First-principles data

| Formula | Space group | Case | Functional | Remark | Result |
|---|---|---|---|---|---|
| Na2CuSnCl6 | R3 | - | optB86b-vdW | - | N(E) within ~0.2 eV of EF 0.190 states/eV per atom |
| ZrTa2WC4 | C2/m | - | r2SCAN+D3(BJ)+SOC | - | N(E) within ~0.2 eV of EF 0.353 states/eV per atom |
| ErPdAs2 | P4/nmm | on the lattice of UPdAs2 | HISS | - | N(E) within ~0.2 eV of EF 0.810 states/eV per atom; near-EF spin polarization -41.81 %; maximum site-projected spin moment 2.486 μ_B |
| WPtS2Se2 | No. 6 | - | rev-vdW-DF2 | - | N(E) within ~0.2 eV of EF 0.603 states/eV per atom |
| RuRhCo2Al4 | No. 139 | +0.75% biaxial strain in the (001) plane | SCAN+rVV10 | doubtful: the average over energy may be far from the value at the Fermi level itself, and can even change the other way | N(E) within ~0.2 eV of EF 0.240 states/eV per atom |
| Ba2InSbP | No. 11 | - | HSE03 | - | N(E) within ~0.2 eV of EF 0.396 states/eV per atom |
| TiSe2 | No. 160 | at 0.5 GPa | LDA | - | N(E) within ~0.2 eV of EF 0.650 states/eV per atom; average band velocity magnitude at EF 1.853 10⁵ m/s |
| Ir2CoNiAl4 | No. 99 | - | r2SCAN | - | N(E) within ~0.2 eV of EF 0.250 states/eV per atom; near-EF spin polarization 22.10 %; Hill-averaged shear modulus GH 122.0 GPa; Young's modulus E in the Hill approximation 306.1 GPa; c11 358.3 GPa; c12 137.1 GPa |
| PbGeSi | No. 164 | +2.4% biaxial strain in the (0001) plane, other dimensions held | r2SCAN | - | N(E) within ~0.2 eV of EF 0.475 states/eV per atom; energy difference ΔE with respect to the unstrained lattice 11.80 meV atom⁻¹; average in-plane stress (tensile positive) 2.623 GPa |
| BaSrAl4Ge4 | No. 65 | +3% shear strain between [100] and [001] | r2SCAN | doubtful: it relaxed to a cell whose proportions differ from the given one's by over 8% | N(E) within ~0.2 eV of EF 0.158 states/eV per atom; energy difference ΔE with respect to the unstrained lattice 2.336 meV atom⁻¹; τ_shear 1.096 GPa |
| simple cubic As | - | - | LDA (VWN) | - | N(E) within ~0.2 eV of EF 0.411 states/eV per atom; average band velocity magnitude at EF 16.60 10⁵ m/s |
| TiW2NiSi4 | Pm | +2.4% uniaxial strain along [010] | LDA | - | N(E) within ~0.2 eV of EF 0.666 states/eV per atom |
| LaGeBi2 | P4/mmm | - | HSE06 | doubtful | N(E) within ~0.2 eV of EF 0.464 states/eV per atom; average band velocity magnitude at EF 8.210 10⁵ m/s |
| ScPt5Sn2 | No. 139 | - | SCAN+rVV10 | - | N(E) within ~0.2 eV of EF 0.410 states/eV per atom |
| CaScAl6 | P4/mmm | +1.5% biaxial strain in the (001) plane | OFR2 | - | N(E) within ~0.2 eV of EF 0.353 states/eV per atom |
| Cr2Ni2AgAu3 | No. 69 | on the lattice of Cr2Pd2AgAu3 | BEEF-vdW | - | N(E) within ~0.2 eV of EF 0.849 states/eV per atom; near-EF spin polarization 60.60 %; maximum site-projected spin moment 3.714 μ_B |
| BAl3Sb2As2 | No. 35 | - | vdW-DF-cx | - | N(E) within ~0.2 eV of EF 0.018 states/eV per atom |
| RaIrPtSe6 | No. 149 | - | r2SCAN | - | N(E) within ~0.2 eV of EF 0.784 states/eV per atom |
| CuAu2In2 | P-3m1 | - | BLYP | - | N(E) within ~0.2 eV of EF 0.238 states/eV per atom |
| rock-salt HfN | Fm-3m | +1.2% uniaxial strain along [111] | r2SCAN | - | N(E) within ~0.2 eV of EF 0.300 states/eV per atom; average band velocity magnitude at EF 10.93 10⁵ m/s; energy difference ΔE with respect to the unstrained lattice 1.722 meV atom⁻¹; longitudinal stress in uniaxial tension (+) or compression (−) 3.950 GPa |
| RhAgNiAl5 | No. 156 | - | r2SCAN | - | N(E) within ~0.2 eV of EF 0.224 states/eV per atom |
| tetragonal TaRu | - | +1% biaxial strain in the (100) plane, other dimensions held | r2SCAN | - | N(E) within ~0.2 eV of EF 0.944 states/eV per atom; average band velocity magnitude at EF 4.999 10⁵ m/s; energy difference ΔE with respect to the unstrained lattice 5.601 meV atom⁻¹; average in-plane stress (tensile positive) 5.820 GPa |
| LuCuO3 | R-3c | - | MS-B86bl | - | N(E) within ~0.2 eV of EF 0.230 states/eV per atom |
| TiIr | P4/mmm | +1.6% uniaxial strain along [110] | PBEsol | - | N(E) within ~0.2 eV of EF 0.978 states/eV per atom; average band velocity magnitude at EF 4.267 10⁵ m/s; energy difference ΔE with respect to the unstrained lattice 2.124 meV atom⁻¹; longitudinal stress in uniaxial tension (+) or compression (−) 3.147 GPa |
| Zr5S4 | No. 87 | +0.75% biaxial strain in the (001) plane | PBEsol | - | N(E) within ~0.2 eV of EF 0.735 states/eV per atom; energy difference ΔE with respect to the unstrained lattice 1.141 meV atom⁻¹; average in-plane stress (tensile positive) 1.170 GPa |
| NbRh2Co | No. 123 | - | SCAN+rVV10 | - | N(E) within ~0.2 eV of EF 0.545 states/eV per atom; average band velocity magnitude at EF 4.571 10⁵ m/s |
| TaZnCd2In3 | No. 12 | on the lattice of VZnCd2In3 | SOGGA | - | N(E) within ~0.2 eV of EF 0.246 states/eV per atom |
| Co5Ag3 | Pmm2 | - | revTPSS | - | N(E) within ~0.2 eV of EF 0.915 states/eV per atom; near-EF spin polarization -67.52 %; maximum site-projected spin moment 1.866 μ_B |
| AgAl2S4 | No. 111 | +1.5% biaxial strain in the (001) plane, other dimensions held | PBEsol | - | N(E) within ~0.2 eV of EF 0.614 states/eV per atom; energy difference ΔE with respect to the unstrained lattice 3.399 meV atom⁻¹; average in-plane stress (tensile positive) 1.571 GPa |
| Cu2Si3 | No. 164 | - | MGGAC | - | N(E) within ~0.2 eV of EF 0.332 states/eV per atom |
| SrCaZrVO6 | No. 216 | - | PBEsol | - | N(E) within ~0.2 eV of EF 0.316 states/eV per atom; near-EF spin polarization 83.05 %; maximum site-projected spin moment 0.692 μ_B |
| SnMoS2Se2 | No. 164 | - | rev-vdW-DF2 | - | N(E) within ~0.2 eV of EF 0.281 states/eV per atom |